Calculated properties

formula, space group, system, method, result
barium cadmium oxide (BaCdO₂), No. 62, start: HSE06, G0W0@HSE06 (with r2SCAN's spin-orbit coupling added), "lowest direct HSE06+G0W0 bandgap with SOC 2.97 eV; difference between the lowest direct and fundamental band gaps (E_dir − Eg) from G₀W₀ on top of HSE06, including SOC 0.12 eV"
MgC₄N₆, No. 58, -, r2SCAN+rVV10, magnetic moment 0.00 μB per atom
CeCu₄Al intermetallic, No. 65, (201) face, DFT (PBEsol), vacuum work function 3.74 eV
scandium titanium nitride (Sc₃TiN₄), No. 166, "(011̄8) face, slab: large", RPBE, RPBE adsorption energy of H 0.21 eV; RPBE adsorption energy of N 1.21 eV; RPBE adsorption energy of H relative to that of N -1.001 eV
silver zinc tin sulfide, No. 82, -, "the study of doping limits (r2SCAN, against HSE06's band edges)", n-type dopability limit below the conduction-band minimum (CBM) 0.13 eV; VBM-referenced Fermi energy at the hole-doping limit 0.14 eV
rhombohedral C60 polymer (C), R-3m, -, r2SCAN+rVV10, magnetic moment 0.00 μB per atom
sodium niobium nitride (NaNbN₂), No. 166, -, DFT (r2SCAN), magnetic moment 0.00 μB per atom
Mg2GaPN4, Pmn21, -, G0W0 with spin-orbit coupling, computed E_gap 4.62 eV
TiMoN2, Pmmn, -, hybrid DFT (HSE06), D_calc 7.54 g cm⁻³; formation energy with respect to competing phases 26 meV atom⁻¹
alpha-SrSiO3, C2/c, "ion: H, by: interstitial, directions: 1", "r2SCAN (on a learned potential's structures, which DFT didn't relax again where its forces were small, with any size correction from that potential's own relaxations)", lowest energy barrier for long-range migration of interstitial H 0.56 eV
defect chalcopyrite zinc gallium telluride, -, "neutral Zn vacancy, Zn-rich", DFT (r2SCAN), E_f 2.47 eV
cerium zirconium oxide (Ce₅Zr₃O₁₆), No. 21, (111) face, r2SCAN+rVV10, surface formation energy 1.38 J m⁻²
LuCoC2, Amm2, -, r2SCAN+rVV10, modulus of elasticity in shear 111 GPa; elastic modulus (E) 280 GPa
barium indium phosphide (BaIn₂P₂), No. 11, (103̄) face, r2SCAN+rVV10, surface formation energy 0.79 J m⁻²
Nd3AlSe6, Cmc21, -, r2SCAN+rVV10, volume 27.8 Å³ per atom
KCaAsO₄, No. 148, -, r2SCAN+rVV10, volume 17.4 Å³ per atom
Co2Ir, Cmcm, -, r2SCAN+rVV10, bulk modulus 253 GPa
sodium indium sulfide (Na₃InS₃), No. 15, -, r2SCAN+rVV10, D_calc 2.70 g cm⁻³; formation energy with respect to competing phases 17 meV atom⁻¹; crystal binding energy relative to isolated atoms 3.36 eV atom⁻¹
MgSnN2, Pna21, -, DFT (r2SCAN), volume 13.9 Å³ per atom
Be₈Sn₈BiAs₁₂P₃(201) surface, No. 5, -, DFT (r2SCAN), surface formation energy 0.84 J m⁻²
CdSiN2, Pna21, -, DFT (r2SCAN), "smallest principal value of the conduction-band effective mass tensor 0.30 m0; heaviest principal electron mass 0.39 m0; energy of the next band above the CBM at the same k-point, relative to the CBM 2.57 eV; smallest vertical gap to the next band up among states near the conduction band edge 2.45 eV; splitting between the spin-up and spin-down conduction band minima 0.00 eV; effective hole mass mh* along the direction of smallest mass 0.55 m0"
Na4Ge2Se5, P-1, "neutral Se vacancy, Se-rich", r2SCAN+rVV10, E_f 1.61 eV
Cu7MnCr8O32, P-1, -, r2SCANh, volume 11.7 Å³ per atom
SrCu₂Al₃ intermetallic, No. 63, -, r2SCAN+rVV10, modulus of elasticity in shear 55 GPa; elastic modulus (E) 135 GPa